Simulation summary

formula	space group	functional	result	experiment
LiAgVO4H	P21, No. 4	optB88-vdW	volumetric mass density 3.80 g/cm^3; ΔE vs. competing phases 45 meV/atom	-
cadmium tin diarsenide	P2/m, No. 10	r2SCAN+rVV10	volumetric mass density 5.73 g/cm^3; crystal binding energy relative to isolated atoms 2.84 eV per atom	CdSnAs2 (chalcopyrite, I-42d): density = 5.71 g/cm³ (298 K)
Pb2YSbO6	C2	DFT-r2SCAN	volumetric mass density 8.21 g/cm^3; crystal binding energy relative to isolated atoms 4.97 eV per atom	-
InAg3Pt4	R-3m, No. 166	DFT-r2SCAN	volumetric mass density 15.47 g/cm^3; ΔE vs. competing phases 67 meV/atom; crystal binding energy relative to isolated atoms 4.37 eV per atom; DOS(E_F) 0.42 per eV per atom	-
YMgSi2Te6	R3	r2SCAN+rVV10	volumetric mass density 5.02 g/cm^3; crystal binding energy relative to isolated atoms 3.70 eV per atom; DOS(E_F) 0.864 per eV per atom	-
Ba3NTe	Cmcm, No. 63	DFT-r2SCAN	volumetric mass density 5.23 g/cm^3; ΔE vs. competing phases 98 meV/atom; crystal binding energy relative to isolated atoms 3.75 eV per atom; DOS(E_F) 0.32 per eV per atom	-
Si4Se	Cmcm	r2SCAN+rVV10	volumetric mass density 2.93 g/cm^3; crystal binding energy relative to isolated atoms 4.50 eV per atom	-
ZnCu2LaCaSrSi3	Ama2, No. 40	DFT-r2SCAN	volumetric mass density 4.61 g/cm^3; crystal binding energy relative to isolated atoms 3.99 eV per atom; DOS(E_F) 0.232 per eV per atom	-